DFT results

crystal	space group	theory	result
RbLiBeTe₂	I-4m2, no. 119	r²SCAN+rVV10	NN Be–Te separation 2.60 Å; NN Li–Te separation 2.60 Å; NN Rb–Te separation 3.75 Å
CaNiAgGe	P4/nmm, no. 129	r²SCAN	NN Ni–Ge separation 2.34 Å; shortest Ag–Ag distance 2.81 Å; NN Ca–Ge separation 3.06 Å
Ca₂ZnMoO₆	P2₁/c, no. 14	r²SCAN	energy separation between the two highest valence bands 0.00 eV
BaZn3Ga4	P4/mmm	r²SCAN	principal EFG component Vzz at the Ba site 3.88 ×10²¹ V/m²; Ba-site field-gradient asymmetry parameter 0.00; magnitude of the Ba quadrupole coupling constant 22.2 MHz; highest NQR transition frequency for Ba 11.1 MHz; principal EFG component Vzz at the Ga site -4.51 ×10²¹ V/m²; Ga-site field-gradient asymmetry parameter 0.01